DFT results

r2SCAN on r2SCAN+rVV10 geometries predicts that a surface N atom (bonded to 2 H and Si, and to In of the adsorbate; 0.9 Å below the adsorbate-free surface's top heavy atom) beside intact adsorbed InMe3 on a-Si3N4 surface at coverages of 4.3 nm⁻² for NH2 and 4.3 nm⁻² for NH (coverage 0.86 per nm²) (remark: one small patch, and a learned potential made the glass; the surface is metastable, as it has a lower form; at best metastable, as a reacted form is lower) has a Q_Bader of N (ground state) of -1.59 e and a Bader charge on N in the core-hole state, including the charge of the hole of -1.44 e. r2SCAN predicts that an In substitutional on Al (InAl) in wurtzite AlN (P63mc, No. 186) (charge 0, atom: N with 3 Al at 1.86 to 1.88 Å and 1 In at 2.09 Å, 2.1 Å from the defect) has a QTAIM atomic charge of N in the ground state of -2.18 e and a Bader charge difference Δq of N (defective minus pristine crystal) of 0.22 e. r2SCAN on r2SCAN+rVV10 geometries predicts that an N atom (in C3H8N; bonded to 2 C, and to Si of the surface; accepting an H bond from O) of reacted Hf(NEtMe)4 (split into C6H16HfN2 (on O and Si) and 2 × C3H8N (on Si)) on dried amorphous SiO2, with strained, exposed Si and 1.4 free OH per nm² (coverage 0.69 per nm²) (remark: one small patch, and a learned potential made the glass; the surface is metastable, as it has a lower form; other products may be lower) has a Q_Bader of N (ground state) of -1.51 e, a Bader charge on N in the core-hole state, including the charge of the hole of -1.32 e and an extra electrons in the adsorbate's Bader volumes with the core hole relative to the ground state (overestimate of charge transfer) of 0.17. r2SCAN gives a defect pair of a Zn substitutional on Ga and a H interstitial defect (Zn_{Ga}–H_{i}) in wurtzite GaN (charge 0, atom: N with 3 Ga at 1.91 to 1.95 Å and 1 Zn at 1.94 Å, 1.9 Å from the defect) a QTAIM atomic charge of N in the ground state of -1.60 e and a Bader charge difference Δq of N (defective minus pristine crystal) of 0.01 e.